At the MEAM (force field) level, Ti3Pt [Pm-3n] (+3% uniaxial strain along [111]) shows a strain energy of 4.488 meV atom⁻¹ and an axial stress under uniaxial loading (tensile positive) of 3.012 GPa.

At the PET-OMAD-S (machine-learned potential) level, InVC2 [R3m] (+4.5% biaxial strain in the (11-20) plane, other dimensions held) shows a strain energy of 51.72 meV atom⁻¹ and an average in-plane normal stress (+ tensile, − compressive) of 12.20 GPa.

According to MACE-MPA-0 (machine-learned potential), PtPd2Ni3Si3 [Pm] (-2% biaxial strain in the (001) plane) has a strain energy of 5.973 meV atom⁻¹ and an average in-plane normal stress (+ tensile, − compressive) of -3.734 GPa.

At the GGA-PBE level, LiAg2 [P-62m] (-2.4% uniaxial strain along [1-100]) shows a strain energy of 2.172 meV atom⁻¹ and an axial stress under uniaxial loading (tensile positive) of -1.405 GPa.

At the PET-OMat-S (machine-learned potential) level, TaNbCN [P-6] (-1% uniaxial strain along [0001]) shows a strain energy of 2.235 meV atom⁻¹ and an axial stress under uniaxial loading (tensile positive) of -5.753 GPa.

According to vdW-DF-cx, ordered MgS0.25Se0.75 [Pm] (-1.2% uniaxial strain along [001]) has a strain energy of 0.491 meV atom⁻¹ and an axial stress under uniaxial loading (tensile positive) of -0.495 GPa.

According to GGA-PBEsol, ordered Ga0.8Al0.2P0.4As0.6 [R3m] (-0.75% biaxial strain in the (0001) plane) has a strain energy of 1.487 meV atom⁻¹ and an average in-plane normal stress (+ tensile, − compressive) of -1.334 GPa.

According to PET-OMat-S (machine-learned potential), Sc3CoBC3 [Cm] (-0.75% uniaxial strain along [100]) has a strain energy of 0.562 meV atom⁻¹ and an axial stress under uniaxial loading (tensile positive) of -2.023 GPa.

At the PET-MAD-S 1.6 (machine-learned potential) level, Tl2Y2S3O [Pm] (-2% biaxial strain in the (001) plane) shows a strain energy of 7.651 meV atom⁻¹ and an average in-plane normal stress (+ tensile, − compressive) of -2.493 GPa.

At the SevenNet-l3i5 (machine-learned potential) level, CoCu [P-6m2] (-0.8% biaxial strain in the (11-20) plane) shows a strain energy of 1.439 meV atom⁻¹ and an average in-plane normal stress (+ tensile, − compressive) of -2.498 GPa.

At the Stillinger-Weber (force field) level, Cd5ZnS6 [P3m1] (-1% biaxial strain in the (0001) plane) shows a strain energy of 2.163 meV atom⁻¹ and an average in-plane normal stress (+ tensile, − compressive) of -1.485 GPa.

According to SevenNet-0 (machine-learned potential), ZrNbMn [Imma] (+1.6% uniaxial strain along [001], other dimensions held) (remark: doubtful: it relaxed to a cell whose proportions differ from the given one's by over 8%) has a strain energy of 2.049 meV atom⁻¹ and an axial stress under uniaxial loading (tensile positive) of 2.318 GPa.

According to Stillinger-Weber (force field), ordered CdS0.5Se0.25Te0.25 [Cm] (-3% biaxial strain in the (001) plane) has a strain energy of 16.81 meV atom⁻¹ and an average in-plane normal stress (+ tensile, − compressive) of -3.378 GPa.

At the GGA-PBE level, Si [I-43m] (+2.4% uniaxial strain along [001]) shows a strain energy of 4.968 meV atom⁻¹ and an axial stress under uniaxial loading (tensile positive) of 3.029 GPa.

According to LDA, cubic CsPbF3 [Pm-3m] (+0.5% uniaxial strain along [111]) has a strain energy of 0.076 meV atom⁻¹ and an axial stress under uniaxial loading (tensile positive) of 0.137 GPa.

According to rev-vdW-DF2, K2PdCl4 [P4/mmm] (+1.5% biaxial strain in the (001) plane, other dimensions held) has a strain energy of 1.564 meV atom⁻¹ and an average in-plane normal stress (+ tensile, − compressive) of 0.563 GPa.

At the PET-OMAD-S (machine-learned potential) level, ordered AlSb0.75As0.25 [Amm2] (+1.6% biaxial strain in the (001) plane) shows a strain energy of 3.480 meV atom⁻¹ and an average in-plane normal stress (+ tensile, − compressive) of 1.249 GPa.

At the PET-MAD-S 1.6 (machine-learned potential) level, NaBiTi2O6 (sodium bismuth titanate) [R3] (+1.6% uniaxial strain along [0001]) shows a strain energy of 1.430 meV atom⁻¹ and an axial stress under uniaxial loading (tensile positive) of 2.403 GPa.

According to r²SCAN, alpha-boron [R-3m] (+0.75% uniaxial strain along [1-100]) has a strain energy of 0.507 meV atom⁻¹ and an axial stress under uniaxial loading (tensile positive) of 3.176 GPa.

At the PET-OMat-S (machine-learned potential) level, Ge5Si2C [P3m1] (-0.5% biaxial strain in the (0001) plane) shows a strain energy of 0.519 meV atom⁻¹ and an average in-plane normal stress (+ tensile, − compressive) of -0.844 GPa.

According to LDA, an isolated sheet of Sb2STe2 (+1.5% biaxial strain in its plane) has a strain energy of 3.416 meV atom⁻¹ and a mean in-plane 2D stress (positive = tensile) of 1.251 N/m.

At the Stillinger-Weber (force field) level, ordered ZnS0.75Te0.25 [Cm] (-2% biaxial strain in the (001) plane) shows a strain energy of 7.593 meV atom⁻¹ and an average in-plane normal stress (+ tensile, − compressive) of -2.781 GPa.

According to PET-OMat-S (machine-learned potential), RuFe3Si4 [R3] (-0.5% biaxial strain in the (0001) plane) has a strain energy of 0.771 meV atom⁻¹ and an average in-plane normal stress (+ tensile, − compressive) of -2.143 GPa.

At the rigid-ion Morse (force field) level, 2H-ScCuO2 [P6_3/mmc] (-1.6% biaxial strain in the (0001) plane) shows a strain energy of 5.697 meV atom⁻¹ and an average in-plane normal stress (+ tensile, − compressive) of -4.621 GPa.